the reaction Ru(cymene)(chd)* → Ru(chd)* + cymene* on Ru(10-15) precovered with 5.9 O per nm² (1.69 nm² cell, chd: 1,3-cyclohexadiene, cymene: p-cymene) was studied in harmonic transition-state theory on r²SCAN+rVV10//rev-vdW-DF2 (remark: the same calculation in rev-vdW-DF2 missed its lab check on clean surfaces' barriers; the layer rearranges into a higher form than its reference, and a lower one may exist; an adsorbate's ring lies on the surface, and has nearly left its metal; an adsorbed state may be short-lived; it may split as it lands; the barrier may be far too high, as the path may not begin at the reactant's lowest pose; the search may have missed a lower arrangement of the layer; the path may rise further; only an estimate, as no saddle converged; may be too fast, as any rise to the separated fragments isn't counted), where its log10(k_f/s⁻¹) at 200 °C equals 3.7, its log10(k_f/s⁻¹) at 300 °C equals 5.4 and its log10(k_f/s⁻¹) at 400 °C equals 6.6.

the reaction MoHCp(CO)3* → MoHCp(CO)2* + CO* on Mo(110) precovered with 11.4 H per nm² (supercell area of 1.75 nm²) was studied in harmonic transition-state theory on RPBE//rev-vdW-DF2 (remark: it may split as it lands; the saddle has no imaginary mode on a rigid slab; DFT didn't follow the whole path; the saddle is mainly another motion than the bond's breaking; may be too fast, as any rise to the separated fragments isn't counted), where its log10(k_f/s⁻¹) at 200 °C equals 13.0, its log10(k_f/s⁻¹) at 300 °C equals 13.1 and its log10(k_f/s⁻¹) at 400 °C equals 13.1.

Within harmonic transition-state theory on RPBE//rev-vdW-DF2, the reaction Rh(C2H4)(Cp)* → Rh(Cp)* + C2H4* on Rh(100) (remark: a bond is so stretched that an adsorbate may be little more than its pieces; a pose with a barely broken bond is lower; the barrier may be far too high, as the path may not begin at the reactant's lowest pose) is found to have a log10(k_f/s⁻¹) at 200 °C of 6.3, a log10(k_f/s⁻¹) at 300 °C of 7.4 and a log10(k_f/s⁻¹) at 400 °C of 8.3.

Within harmonic transition-state theory on RPBE//rev-vdW-DF2, Ir(hfac)(CO)2* → Ir(CF3C(O)CC(CF3)O)(CO)2* + H* on Ir(211) at 4.4 Al per nm² precoverage (1.82 nm² cell, hfac: hexafluoroacetylacetonate) (remark: it may split as it lands; the barrier may be too high, as the path starts above the reactants' lowest state; may be too fast, as any rise to the separated fragments isn't counted) is found to have a log10(k_f/s⁻¹) at 200 °C of -10.3, a log10(k_f/s⁻¹) at 300 °C of -6.4 and a log10(k_f/s⁻¹) at 400 °C of -3.7.